Relaxed structures from a DFT study of the reaction RhF6* + B* → RhF5* + BF* on Rh(111) precovered with 23.8 B per nm²

They can include metastable forms and reference structures, such as a clean host or a free molecule. Learned potentials proposed many of the starting structures, and made any amorphous part.

A slab (B24Rh64), relaxed in rev-vdW-DF2 with the first 32 atoms held:
88
Lattice="10.7803 0 0 -5.3901 9.336 0 0 0 27.5" pbc="T T F"
Rh 0 1.556 6
Rh 2.695 1.556 6
Rh 5.39 1.556 6
Rh 8.085 1.556 6
Rh -1.347 3.89 6
Rh 1.347 3.89 6
Rh 4.043 3.89 6
Rh 6.738 3.89 6
Rh -2.695 6.224 6
Rh 0 6.224 6
Rh 2.695 6.224 6
Rh 5.39 6.224 6
Rh -4.043 8.558 6
Rh -1.348 8.558 6
Rh 1.348 8.558 6
Rh 4.043 8.558 6
Rh 1.347 0.778 8.2
Rh 4.043 0.778 8.2
Rh 6.738 0.778 8.2
Rh 9.433 0.778 8.2
Rh 0 3.112 8.2
Rh 2.695 3.112 8.2
Rh 5.39 3.112 8.2
Rh 8.085 3.112 8.2
Rh -1.347 5.446 8.2
Rh 1.347 5.446 8.2
Rh 4.043 5.446 8.2
Rh 6.738 5.446 8.2
Rh -2.695 7.78 8.2
Rh 0 7.78 8.2
Rh 2.695 7.78 8.2
Rh 5.39 7.78 8.2
Rh -1.311 2.352 10.335
Rh 4.081 2.355 10.292
Rh 6.723 2.387 10.287
Rh -0.011 4.698 10.294
Rh 8.096 0.022 10.403
Rh -2.68 4.646 10.411
Rh -4.041 7.001 10.422
Rh -1.327 6.99 10.401
Rh 1.354 7.024 10.385
Rh -2.641 9.285 10.448
Rh 5.401 0.011 10.539
Rh 1.373 2.301 10.471
Rh 2.708 4.665 10.493
Rh 4.04 7.004 10.487
Rh 0.014 0.009 10.568
Rh 5.398 4.666 10.769
B 9.107 1.164 12.006
B 2.729 3.046 11.965
B 6.904 3.578 12.018
B -1.379 5.49 11.951
B 5.389 6.514 12.021
B 1.459 8.381 11.962
B 1.639 0.711 12.06
B 3.926 4.717 12.358
Rh 3.874 1.28 12.549
Rh 0.808 3.946 12.492
Rh 7.005 1.249 12.56
Rh -1.882 3.275 12.73
Rh 2.285 6.163 12.697
Rh -1.751 7.937 12.772
Rh 7.368 5.58 12.88
Rh 3.581 8.545 12.905
Rh -4.414 8.194 13.019
Rh 0.005 1.391 13.32
Rh 5.551 3.344 13.522
Rh 4.727 6.002 13.95
Rh 2.962 3.643 14.027
Rh -0.79 5.578 13.988
Rh 0.911 8.372 13.969
B 5.644 1.24 14.091
B -0.405 3.421 14.206
B 4.98 9.088 14.379
B 4.446 0.123 14.642
B 4.154 1.969 14.591
B 1.115 2.722 14.606
B 1.228 6.101 14.574
B 6.676 6.476 14.618
B -2.429 6.877 14.623
B 0.936 4.421 14.705
B 2.529 7.152 14.671
B -0.84 7.587 14.692
Rh 2.325 0.95 14.755
B 3.962 7.816 14.965
B 5.561 7.629 15.269
B -3.646 8.009 15.344
B -2.099 8.471 15.37
